Relaxed structures from a DFT study of these cases:
- a regular Si-Si bond with added H and OH near the interface of SiO2 on Si(001) (model 3)
- a regular Si-Si bond near the interface of SiO2 on Si(001) (model 3)

They can include metastable forms and reference structures, such as a clean host or a free molecule. Learned potentials proposed many of the starting structures, and made any amorphous part.

A periodic cell (H8O70Si133), relaxed in r2SCAN:
211
Lattice="10.8886 0 0 0 10.8886 0 0.5359 0.1607 30.0152" pbc="T T T"
O 2.813 8.215 0.143
O 8.305 2.73 0.246
Si 4.379 4.08 0.621
Si 1.67 7.117 0.604
Si 3.934 9.335 0.617
Si 1.27 1.28 0.677
Si 9.142 9.08 0.743
Si 7.248 1.572 0.767
Si 7.436 7.388 0.767
Si 9.409 3.789 0.872
Si 2.817 5.417 1.83
Si 2.824 0.058 1.948
Si 5.569 8.231 1.936
Si 5.655 2.761 2.045
Si 8.294 5.536 1.978
Si 0.09 8.209 1.967
Si 8.306 10.853 2.071
Si 0.041 2.615 2.161
Si 4.205 6.784 3.241
Si 4.208 1.401 3.323
Si 1.473 4.107 3.299
Si 1.443 9.596 3.324
Si 6.946 4.181 3.383
Si 9.698 6.81 3.371
Si 6.833 9.597 3.389
Si 9.618 1.28 3.503
Si 2.839 8.184 4.609
Si 5.523 0.069 4.749
Si 2.842 2.773 4.672
Si 8.276 2.765 4.73
Si 0.151 5.457 4.719
Si 5.535 5.501 4.702
Si 8.269 8.205 4.67
Si 0.135 10.874 4.797
Si 1.502 6.855 6.04
Si 6.907 6.866 6.045
Si 4.157 9.551 6.035
Si 1.483 1.417 6.062
Si 6.898 1.435 6.089
Si 4.187 4.138 6.055
Si 9.657 4.111 6.07
Si 9.615 9.536 6.09
Si 2.822 0.042 7.401
Si 8.275 0.061 7.425
Si 5.547 2.802 7.428
Si 11.009 2.762 7.432
Si 2.846 5.508 7.423
Si 8.273 5.494 7.383
Si 5.543 8.227 7.404
Si 11.003 8.19 7.41
Si 4.173 1.427 8.739
Si 9.632 6.836 8.748
Si 9.631 1.424 8.802
Si 1.479 4.137 8.768
Si 6.919 4.17 8.776
Si 4.202 6.876 8.795
Si 1.453 9.584 8.764
Si 6.892 9.6 8.764
Si 5.53 0.104 10.092
Si 11.004 0.056 10.143
Si 2.85 2.789 10.123
Si 8.27 2.818 10.146
Si 10.988 5.484 10.101
Si 8.263 8.209 10.079
Si 2.824 8.253 10.134
Si 5.574 5.524 10.155
Si 1.455 6.84 11.44
Si 9.598 9.568 11.437
Si 1.501 1.428 11.485
Si 6.837 1.491 11.461
Si 4.206 4.151 11.497
Si 9.652 4.168 11.518
Si 6.938 6.896 11.514
Si 4.186 9.66 11.471
Si 8.168 10.939 12.703
Si 11.054 2.799 12.832
Si 2.835 5.52 12.812
Si 10.94 8.165 12.766
Si 5.552 8.313 12.796
Si 2.88 0.138 12.898
Si 5.533 2.835 12.934
Si 8.304 5.539 12.9
Si 9.508 1.427 13.982
Si 1.486 9.483 14.025
Si 4.204 6.937 14.102
Si 1.538 4.15 14.227
Si 6.856 9.7 14.193
Si 6.915 4.227 14.28
Si 9.657 6.906 14.295
Si 4.188 1.513 14.391
Si 10.997 10.957 15.115
Si 8.346 2.772 15.492
Si 5.703 5.845 15.511
Si 2.819 8.245 15.474
Si 8.148 8.279 15.506
Si 11.058 5.483 15.586
Si 5.563 0.125 15.705
Si 3.035 3.088 15.782
O 1.014 1.05 16.016
H 10.43 10.135 16.365
Si 10.039 3.75 16.786
Si 4.232 4.758 16.87
Si 1.768 6.658 16.853
Si 4.061 9.611 16.879
Si 7.254 1.311 16.958
Si 7.032 6.985 17.038
Si 9.074 9.634 17.103
Si 0.772 2.107 17.239
O 2.289 2.698 17.252
O 2.992 5.717 17.407
O 8.335 0.138 17.483
H 3.13 10.498 17.643
H 9.501 4.118 18.109
O 1.021 7.341 18.136
O 6.887 2.29 18.223
O 5.043 4.192 18.173
Si 5.519 8.406 18.239
O 9.771 8.907 18.371
O 11.206 1.209 18.515
Si 6.314 3.62 18.984
Si 10.629 7.668 19.044
O 6.036 9.775 19.07
O 7.433 4.786 19.233
O 9.732 6.33 19.263
O 4.803 7.447 19.384
Si 8.238 6.058 19.864
O 7.53 7.554 19.852
Si 10.957 1.282 20.114
O 5.795 3.118 20.419
O 9.375 1.231 20.497
H 7.953 8.162 20.476
O 11.166 8.216 20.468
O 4.704 0.681 20.638
O 0.703 2.672 20.59
Si 5.732 10.318 20.567
O 0.744 10.853 20.8
Si 4.787 7.532 21.001
O 3.26 2.808 21.089
Si 4.736 2.199 21.219
O 7.1 10.889 21.191
O 1.746 4.969 21.346
O 5.17 9.059 21.431
Si 10.988 9.503 21.429
O 8.337 5.75 21.462
O 3.267 7.206 21.467
Si 8.614 0.288 21.581
Si 1.808 3.348 21.552
O 9.383 9.741 21.601
O 5.772 6.471 21.739
Si 2.474 6.07 22.282
Si 7.082 5.875 22.484
O 5.247 2.225 22.76
O 0.748 9.203 22.869
O 8.675 0.978 23.034
O 1.414 2.883 23.046
O 6.806 4.389 23.032
O 3.565 5.224 23.136
O 1.433 6.724 23.328
O 7.477 6.883 23.694
Si 6.035 3.197 23.787
H 1.73 3.359 23.821
Si 0.636 7.987 23.936
O 9.983 7.576 24.145
Si 8.103 1.075 24.538
O 7.062 2.303 24.651
Si 3.846 4.997 24.698
O 4.998 3.883 24.818
Si 8.607 7.107 24.83
O 7.353 10.57 24.912
O 2.485 4.349 25.306
O 1.25 8.453 25.346
O 4.22 6.41 25.372
O 9.359 1.381 25.51
O 8.812 5.675 25.568
H 2.78 10.439 25.736
O 5.556 8.703 25.755
O 8.112 8.243 25.888
Si 6.996 9.423 26
O 0.756 2.635 26.221
Si 4.623 7.559 26.44
Si 2.134 9.305 26.405
Si 2.014 3.553 26.634
Si 10.159 2.151 26.676
O 3.282 8.291 26.984
O 9.354 3.506 27.081
Si 9.028 5.098 27.059
O 3.22 2.64 27.185
O 5.419 4.132 27.445
O 6.969 10.155 27.449
O 5.452 6.805 27.618
O 1.164 9.882 27.573
O 5.404 1.426 27.722
O 1.692 4.673 27.74
O 10.262 5.958 27.688
O 10.356 1.077 27.875
O 7.687 5.359 27.913
Si 4.62 2.817 27.967
Si 6.1 5.422 28.164
Si 6.171 0.217 28.487
Si 0.623 5.503 28.611
Si 11.057 10.676 28.574
O 9.946 9.652 29.169
O 1.403 6.746 29.281
H 7.686 7.331 29.346
O 5.099 10.189 29.286
O 7.222 0.923 29.481
O 4.378 3.118 29.549
H 2.295 2.356 29.653
O 10.911 4.49 29.698
O 5.812 5.317 29.76
O 0.96 0.279 29.894

A periodic cell (H8O70Si133), relaxed in r2SCAN:
211
Lattice="10.8886 0 0 0 10.8886 0 0.5359 0.1607 30.0152" pbc="T T T"
O 2.823 8.222 0.139
O 8.31 2.737 0.242
Si 4.393 4.084 0.609
Si 1.681 7.123 0.597
Si 3.944 9.342 0.611
Si 1.278 1.285 0.668
Si 9.151 9.083 0.736
Si 7.256 1.576 0.758
Si 7.444 7.392 0.763
Si 9.411 3.797 0.87
Si 2.829 5.421 1.82
Si 2.831 0.064 1.942
Si 5.577 8.237 1.931
Si 5.661 2.762 2.038
Si 8.296 5.542 1.978
Si 0.098 8.212 1.961
Si 8.315 10.857 2.063
Si 0.048 2.62 2.152
Si 4.212 6.79 3.235
Si 4.214 1.406 3.318
Si 1.481 4.113 3.289
Si 1.45 9.6 3.318
Si 6.948 4.185 3.379
Si 9.704 6.815 3.367
Si 6.841 9.603 3.383
Si 9.625 1.286 3.496
Si 2.844 8.188 4.603
Si 5.529 0.074 4.743
Si 2.847 2.778 4.666
Si 8.281 2.77 4.723
Si 0.158 5.461 4.711
Si 5.539 5.505 4.698
Si 8.275 8.211 4.665
Si 0.14 10.878 4.791
Si 1.507 6.86 6.035
Si 6.912 6.872 6.039
Si 4.162 9.556 6.029
Si 1.487 1.423 6.056
Si 6.903 1.44 6.083
Si 4.19 4.143 6.051
Si 9.662 4.117 6.063
Si 9.62 9.541 6.086
Si 2.826 0.047 7.395
Si 8.279 0.066 7.42
Si 5.551 2.807 7.423
Si 11.013 2.767 7.426
Si 2.849 5.514 7.419
Si 8.277 5.5 7.376
Si 5.547 8.232 7.399
Si 11.008 8.194 7.406
Si 4.176 1.433 8.734
Si 9.636 6.84 8.744
Si 9.635 1.43 8.796
Si 1.481 4.142 8.764
Si 6.923 4.176 8.769
Si 4.205 6.883 8.79
Si 1.457 9.589 8.758
Si 6.895 9.606 8.76
Si 5.531 0.109 10.089
Si 11.007 0.062 10.137
Si 2.853 2.794 10.119
Si 8.273 2.825 10.139
Si 5.577 5.53 10.149
Si 10.99 5.487 10.1
Si 8.266 8.215 10.075
Si 2.826 8.259 10.129
Si 1.457 6.846 11.434
Si 9.601 9.575 11.432
Si 1.503 1.434 11.482
Si 6.839 1.501 11.453
Si 4.209 4.158 11.492
Si 9.654 4.171 11.518
Si 6.94 6.902 11.508
Si 4.186 9.666 11.469
Si 8.17 10.95 12.693
Si 11.057 2.8 12.835
Si 2.837 5.527 12.808
Si 10.941 8.169 12.761
Si 5.553 8.317 12.79
Si 2.88 0.146 12.897
Si 5.536 2.843 12.929
Si 8.303 5.545 12.896
Si 9.505 1.429 13.985
Si 1.486 9.485 14.023
Si 4.205 6.943 14.099
Si 1.541 4.157 14.225
Si 6.856 9.712 14.178
Si 6.914 4.236 14.278
Si 9.657 6.911 14.289
Si 4.189 1.525 14.387
Si 10.999 10.958 15.118
Si 8.348 2.784 15.489
Si 5.698 5.85 15.514
Si 2.821 8.252 15.471
Si 8.153 8.3 15.488
Si 11.058 5.489 15.582
Si 5.566 0.133 15.695
Si 3.04 3.103 15.784
O 1.019 1.061 16.004
H 10.473 10.141 16.42
Si 10.045 3.756 16.785
Si 1.759 6.674 16.85
Si 7.253 1.321 16.946
Si 4.226 4.773 16.886
Si 4.056 9.631 16.873
Si 7.029 7.005 17.018
Si 9.086 9.652 17.085
Si 0.778 2.111 17.236
O 2.294 2.702 17.25
O 2.98 5.734 17.417
O 8.34 0.152 17.466
H 3.123 10.52 17.633
H 9.513 4.127 18.109
O 0.989 7.384 18.109
O 6.873 2.292 18.21
O 5.039 4.205 18.186
Si 5.498 8.406 18.227
O 9.681 8.891 18.402
O 11.216 1.2 18.504
Si 6.323 3.627 18.98
Si 10.621 7.684 19.057
O 6.09 9.741 19.065
O 7.455 4.782 19.199
O 9.733 6.343 19.282
O 4.794 7.451 19.379
H 7.973 8.218 19.474
Si 8.246 6.037 19.889
O 7.526 7.514 19.953
Si 10.995 1.286 20.11
O 5.827 3.129 20.425
O 9.418 1.242 20.508
O 11.178 8.252 20.46
O 4.767 0.676 20.619
O 0.752 2.681 20.557
Si 5.787 10.302 20.564
O 0.802 10.867 20.794
Si 4.806 7.537 21.001
O 3.299 2.791 21.089
Si 4.779 2.189 21.218
O 7.158 10.872 21.169
O 1.792 4.966 21.328
O 5.188 9.063 21.427
Si 11.041 9.528 21.447
Si 1.849 3.346 21.536
O 8.319 5.658 21.465
O 3.285 7.217 21.477
Si 8.653 0.308 21.601
O 5.78 6.459 21.727
O 9.463 9.798 21.691
Si 2.499 6.069 22.279
Si 7.082 5.87 22.492
O 5.285 2.21 22.76
O 0.838 9.193 22.864
O 8.647 1.045 23.032
O 1.436 2.881 23.025
O 6.778 4.412 23.096
O 3.586 5.224 23.139
O 1.443 6.701 23.324
O 7.504 6.899 23.674
Si 6.025 3.191 23.814
H 1.724 3.369 23.804
Si 0.67 7.982 23.929
O 10.008 7.604 24.128
Si 8.098 1.094 24.546
O 7.05 2.312 24.698
Si 3.841 4.993 24.704
O 4.953 3.841 24.833
Si 8.632 7.124 24.809
O 7.363 10.576 24.901
O 2.463 4.376 25.306
O 1.278 8.434 25.346
O 4.239 6.401 25.378
O 9.364 1.386 25.51
O 8.842 5.691 25.549
O 5.573 8.698 25.746
H 2.791 10.438 25.73
O 8.132 8.253 25.873
Si 7.01 9.426 25.987
O 0.769 2.628 26.218
Si 4.64 7.559 26.438
Si 2.15 9.303 26.402
Si 2.018 3.558 26.63
Si 10.168 2.156 26.673
Si 9.05 5.112 27.041
O 3.303 8.296 26.986
O 9.373 3.519 27.071
O 3.238 2.653 27.166
O 5.447 4.135 27.438
O 6.979 10.158 27.439
O 5.467 6.809 27.621
O 1.173 9.883 27.564
O 5.412 1.429 27.714
O 10.283 5.97 27.674
O 1.699 4.66 27.755
O 10.363 1.081 27.873
O 7.709 5.375 27.895
Si 4.636 2.825 27.953
Si 6.123 5.426 28.157
Si 6.182 0.22 28.477
Si 0.633 5.511 28.608
Si 11.067 10.678 28.566
O 9.956 9.655 29.163
O 1.419 6.753 29.272
H 7.695 7.334 29.343
O 5.112 10.194 29.281
O 7.233 0.928 29.471
O 4.387 3.127 29.534
H 2.305 2.361 29.645
O 10.908 4.514 29.702
O 5.838 5.315 29.754
O 0.972 0.281 29.886

A periodic cell (H8O70Si133), relaxed in r2SCAN:
211
Lattice="10.8886 0 0 0 10.8886 0 0.5359 0.1607 30.0152" pbc="T T T"
O 2.809 8.201 0.135
O 8.319 2.715 0.241
Si 4.412 4.109 0.645
Si 1.65 7.113 0.59
Si 3.928 9.325 0.61
Si 1.283 1.32 0.717
Si 9.144 9.111 0.741
Si 7.252 1.574 0.778
Si 9.427 3.792 0.825
Si 7.455 7.391 0.76
Si 2.818 5.421 1.831
Si 5.578 8.225 1.928
Si 2.831 0.049 1.951
Si 8.324 5.535 1.963
Si 0.096 8.22 1.963
Si 5.687 2.78 2.066
Si 8.309 10.856 2.094
Si 0.045 2.648 2.173
Si 4.225 6.772 3.244
Si 4.232 1.391 3.32
Si 1.496 4.105 3.317
Si 1.467 9.58 3.332
Si 6.995 4.177 3.398
Si 9.722 6.801 3.37
Si 6.847 9.576 3.399
Si 9.641 1.282 3.509
Si 2.862 8.164 4.622
Si 2.865 2.749 4.678
Si 0.172 5.448 4.732
Si 5.564 5.482 4.708
Si 8.289 8.18 4.681
Si 5.54 0.05 4.757
Si 8.304 2.75 4.753
Si 0.161 10.862 4.799
Si 1.519 1.385 6.077
Si 6.928 1.402 6.1
Si 4.221 4.103 6.06
Si 9.693 4.085 6.092
Si 1.532 6.829 6.056
Si 6.938 6.832 6.066
Si 4.186 9.523 6.052
Si 9.65 9.511 6.092
Si 0.155 2.722 7.45
Si 5.575 2.76 7.441
Si 2.877 5.465 7.43
Si 8.307 5.455 7.413
Si 0.144 8.162 7.423
Si 5.573 8.191 7.423
Si 2.852 10.892 7.426
Si 8.309 10.91 7.435
Si 4.22 1.373 8.765
Si 9.676 1.367 8.82
Si 1.517 4.091 8.785
Si 6.956 4.106 8.796
Si 4.235 6.822 8.808
Si 9.672 6.805 8.772
Si 1.489 9.534 8.791
Si 6.941 9.55 8.779
Si 2.88 2.727 10.137
Si 11.033 5.446 10.12
Si 8.299 8.162 10.116
Si 5.584 10.927 10.117
Si 8.311 2.749 10.166
Si 5.613 5.466 10.166
Si 2.859 8.187 10.157
Si 11.027 10.871 10.177
Si 1.54 1.354 11.495
Si 6.922 1.384 11.504
Si 4.25 4.085 11.5
Si 9.683 4.128 11.513
Si 1.49 6.789 11.491
Si 6.975 6.824 11.539
Si 9.636 9.488 11.507
Si 4.249 9.57 11.48
Si 11.066 2.74 12.797
Si 2.907 5.463 12.835
Si 5.606 8.228 12.844
Si 8.254 10.864 12.824
Si 5.6 2.764 12.909
Si 8.349 5.485 12.932
Si 10.983 8.097 12.858
Si 2.917 10.904 12.875
Si 9.674 1.355 14.054
Si 1.478 9.505 14.091
Si 1.558 4.07 14.156
Si 4.248 6.878 14.18
Si 4.276 1.374 14.283
Si 6.959 4.151 14.284
Si 6.93 9.536 14.29
Si 9.665 6.818 14.403
Si 10.511 10.377 15.155
Si 8.331 2.645 15.471
Si 2.745 8.126 15.499
Si 2.976 2.826 15.587
Si 11.086 5.324 15.594
Si 5.654 5.639 15.597
Si 5.581 10.881 15.693
Si 8.219 8.198 15.757
O 0.351 0.177 16.685
Si 10.05 3.552 16.743
O 2.13 2.036 16.787
Si 4.142 4.444 16.8
Si 3.922 9.609 16.832
Si 7.28 1.147 16.933
Si 1.774 6.461 16.908
Si 0.611 1.777 17.24
Si 6.725 7.025 17.215
O 2.974 5.451 17.38
H 0.326 10.377 17.395
O 8.457 0.109 17.467
H 3.007 10.545 17.542
Si 8.834 9.407 17.605
O 10.391 8.99 18.043
O 4.966 3.867 18.083
H 9.705 3.913 18.136
O 6.787 1.974 18.253
O 1.146 7.009 18.313
Si 5.174 8.447 18.36
O 0.46 1.443 18.797
O 9.503 6.473 18.816
Si 6.281 3.378 18.879
O 7.501 4.456 18.901
Si 10.676 7.606 18.936
O 8.166 8.935 19.033
Si 7.919 6.05 19.076
O 5.74 9.778 19.244
H 7.335 9.388 19.259
O 4.563 7.475 19.536
Si 10.895 1.191 20.312
O 5.772 3.106 20.378
O 9.282 1.029 20.498
O 10.968 8.05 20.46
O 7.717 6.322 20.688
Si 5.524 10.334 20.772
O 0.665 10.664 20.77
O 4.629 0.771 20.869
O 0.535 2.465 21.114
O 3.182 2.904 21.058
Si 4.447 7.598 21.152
Si 4.674 2.342 21.276
O 7 10.685 21.312
Si 10.906 9.335 21.442
O 2.943 7.165 21.547
Si 8.535 0.131 21.64
O 1.505 4.848 21.61
O 4.781 9.137 21.574
Si 1.769 3.241 21.792
O 9.353 9.635 21.795
O 5.483 6.636 21.921
Si 6.996 6.106 22.128
Si 2.291 5.989 22.442
O 6.993 4.549 22.606
O 5.197 2.557 22.797
O 0.828 9.044 22.8
O 8.624 0.95 23.018
O 3.503 5.205 23.172
O 1.74 2.713 23.311
O 7.668 6.968 23.331
Si 6.223 3.523 23.607
O 1.362 6.617 23.597
H 2.223 3.181 24
Si 0.652 8.004 24.021
O 9.991 7.7 24.242
Si 8.073 1.213 24.503
O 7.217 2.584 24.464
O 5.405 4.403 24.694
Si 3.968 5.123 24.708
Si 8.539 7.202 24.677
O 7.168 10.82 24.951
O 4.062 6.593 25.349
O 2.821 4.197 25.391
O 1.284 8.608 25.359
O 9.352 1.436 25.471
O 8.665 5.799 25.495
O 7.932 8.362 25.643
O 5.423 8.854 25.764
H 2.817 10.568 25.829
Si 6.881 9.56 25.939
O 0.767 2.707 26.19
Si 4.539 7.675 26.458
Si 2.13 9.437 26.46
Si 10.154 2.236 26.623
Si 2.052 3.562 26.664
O 9.329 3.599 26.952
Si 8.951 5.18 26.966
O 3.231 8.398 27.082
O 3.116 2.59 27.39
O 5.274 4.156 27.433
O 6.961 10.173 27.443
O 1.653 4.791 27.62
O 10.186 6.016 27.639
O 5.398 6.84 27.561
O 1.121 10.003 27.591
O 5.401 1.445 27.726
O 7.6 5.357 27.831
O 10.319 1.189 27.855
Si 4.583 2.805 28.031
Si 6.019 5.443 28.113
Si 6.164 0.227 28.493
Si 0.564 5.542 28.545
Si 11.009 10.794 28.583
O 9.915 9.751 29.178
O 1.341 6.753 29.282
H 7.713 7.309 29.34
O 5.091 10.189 29.279
O 7.209 0.923 29.5
O 4.454 3.084 29.622
O 10.88 4.465 29.594
H 2.35 2.418 29.741
O 5.774 5.351 29.718
O 0.914 0.395 29.898

A periodic cell (H8O70Si133, charge +2), relaxed in r2SCAN:
211
Lattice="10.8886 0 0 0 10.8886 0 0.5359 0.1607 30.0152" pbc="T T T"
O 2.831 8.206 0.146
O 8.34 2.723 0.237
Si 4.391 4.117 0.627
Si 1.677 7.118 0.603
Si 3.95 9.326 0.62
Si 1.294 1.283 0.697
Si 9.147 9.101 0.732
Si 7.264 1.584 0.759
Si 9.458 3.783 0.831
Si 7.459 7.385 0.756
Si 2.826 5.426 1.847
Si 5.59 8.219 1.934
Si 2.847 0.048 1.956
Si 5.682 2.783 2.039
Si 8.338 5.53 1.952
Si 0.101 8.221 1.957
Si 8.311 10.856 2.077
Si 0.065 2.622 2.168
Si 4.24 1.4 3.314
Si 1.499 4.1 3.313
Si 4.231 6.777 3.251
Si 1.466 9.585 3.33
Si 6.992 4.179 3.378
Si 9.725 6.803 3.362
Si 6.852 9.58 3.393
Si 9.641 1.274 3.503
Si 2.861 8.17 4.618
Si 5.543 0.056 4.748
Si 2.87 2.754 4.678
Si 8.301 2.752 4.736
Si 0.171 5.447 4.722
Si 5.57 5.484 4.704
Si 8.29 8.181 4.67
Si 0.155 10.86 4.803
Si 1.529 6.832 6.047
Si 4.181 9.535 6.042
Si 1.513 1.393 6.072
Si 6.925 1.409 6.09
Si 4.222 4.112 6.058
Si 9.687 4.09 6.078
Si 6.938 6.84 6.061
Si 9.637 9.507 6.09
Si 0.148 2.735 7.443
Si 5.573 2.765 7.435
Si 2.872 5.475 7.425
Si 8.304 5.458 7.403
Si 0.137 8.16 7.415
Si 5.565 8.204 7.411
Si 2.847 10.903 7.42
Si 8.294 10.913 7.427
Si 4.203 1.396 8.761
Si 9.662 1.372 8.8
Si 1.516 4.1 8.784
Si 6.956 4.11 8.79
Si 4.228 6.841 8.796
Si 9.671 6.799 8.767
Si 1.474 9.545 8.774
Si 6.911 9.571 8.782
Si 5.547 0.068 10.13
Si 11.029 5.441 10.127
Si 5.6 5.471 10.143
Si 2.84 8.207 10.14
Si 8.289 8.173 10.083
Si 2.875 2.746 10.151
Si 8.303 2.738 10.162
Si 11.028 10.902 10.158
Si 1.521 1.378 11.512
Si 6.876 1.424 11.52
Si 4.248 4.114 11.51
Si 9.704 4.078 11.513
Si 1.499 6.797 11.48
Si 6.97 6.831 11.492
Si 9.619 9.521 11.454
Si 4.172 9.623 11.487
Si 5.557 8.236 12.745
Si 10.96 8.125 12.785
Si 8.224 10.873 12.778
Si 2.857 0.073 12.95
Si 11.086 2.733 12.88
Si 8.328 5.435 12.851
Si 2.888 5.465 12.852
Si 5.566 2.803 12.962
Si 9.574 1.353 14.07
Si 4.24 6.928 14.131
Si 1.421 9.452 14.115
Si 9.73 6.719 14.232
Si 6.834 9.565 14.174
Si 1.618 4.073 14.258
Si 6.988 4.179 14.309
Si 4.218 1.464 14.386
Si 8.206 8.075 15.396
Si 10.968 10.88 15.362
Si 5.745 5.81 15.541
Si 2.804 8.192 15.491
Si 8.384 2.719 15.552
Si 11.152 5.415 15.61
Si 5.594 10.939 15.664
Si 3.117 3.024 15.834
H 9.198 9.113 15.95
O 1.139 1.053 16.011
Si 10.132 3.691 16.795
Si 3.858 9.79 16.801
Si 7.254 1.203 16.938
Si 4.3 4.709 16.933
Si 1.833 6.603 16.915
Si 6.714 7.416 17.013
Si 0.86 2.076 17.247
Si 9.667 10.103 17.165
O 2.377 2.665 17.329
O 3.078 5.683 17.474
H 2.931 10.744 17.457
O 8.34 10.949 17.5
O 6.716 2.036 18.232
H 9.746 4.063 18.164
O 5.214 4.24 18.212
O 1.117 7.291 18.217
Si 5.235 8.801 18.294
O 9.955 8.986 18.289
O 11.169 1.141 18.473
O 7.133 6.737 18.654
Si 6.376 3.422 18.985
O 9.651 6.421 18.996
Si 10.679 7.7 19.018
O 7.737 4.335 19.145
H 6.237 6.86 19.138
O 5.915 9.991 19.184
O 4.91 7.594 19.427
Si 8.263 5.808 19.535
Si 10.955 1.26 20.1
O 5.842 3.097 20.449
O 9.376 1.238 20.492
O 0.744 2.656 20.505
O 11.075 8.172 20.499
Si 5.676 10.46 20.732
O 0.734 10.81 20.736
O 4.626 0.782 20.851
O 3.275 2.987 21.054
O 8.142 6.109 21.093
Si 4.689 7.657 21.081
Si 4.709 2.335 21.317
O 1.647 5.019 21.34
O 7.082 10.965 21.29
O 3.169 7.251 21.397
Si 10.96 9.498 21.443
Si 1.779 3.395 21.514
O 5.064 9.169 21.511
Si 8.623 0.332 21.632
O 9.378 9.786 21.65
O 5.71 6.596 21.721
Si 2.408 6.106 22.275
Si 7.093 6.026 22.351
O 5.201 2.473 22.844
O 6.968 4.485 22.793
O 0.792 9.232 22.846
O 1.384 2.874 22.982
O 8.721 1.06 23.053
O 3.546 5.293 23.088
O 1.414 6.764 23.345
O 7.571 6.967 23.557
Si 6.161 3.43 23.738
H 1.771 3.26 23.777
Si 0.66 8.055 23.96
O 10.005 7.668 24.149
Si 8.106 1.185 24.548
O 7.157 2.498 24.586
O 5.26 4.3 24.746
Si 3.881 5.127 24.662
Si 8.611 7.203 24.792
O 7.26 10.726 24.89
O 2.646 4.254 25.248
O 4.046 6.58 25.326
O 1.292 8.535 25.344
O 9.346 1.414 25.547
O 8.783 5.785 25.555
O 5.519 8.779 25.707
H 2.759 10.56 25.745
O 8.07 8.367 25.779
Si 6.944 9.529 25.952
O 0.753 2.691 26.154
Si 4.572 7.66 26.422
Si 2.132 9.419 26.422
Si 2.024 3.584 26.592
Si 10.168 2.224 26.676
O 9.36 3.588 27.031
Si 8.992 5.17 27.044
O 3.285 8.433 27.029
O 3.148 2.649 27.266
O 5.323 4.156 27.431
O 6.945 10.209 27.42
O 5.407 6.83 27.54
O 1.646 4.792 27.583
O 1.128 9.968 27.565
O 5.367 1.451 27.74
O 10.196 6.024 27.735
O 10.379 1.186 27.903
O 7.618 5.372 27.855
Si 4.573 2.832 28.004
Si 6.034 5.449 28.12
Si 6.158 0.246 28.491
Si 0.608 5.531 28.574
Si 11.04 10.753 28.588
O 9.924 9.723 29.166
O 1.407 6.738 29.286
H 7.702 7.318 29.338
O 5.116 10.192 29.296
O 7.223 0.949 29.473
O 4.383 3.131 29.588
O 10.962 4.443 29.632
H 2.324 2.358 29.679
O 5.765 5.366 29.722
O 0.952 0.305 29.919
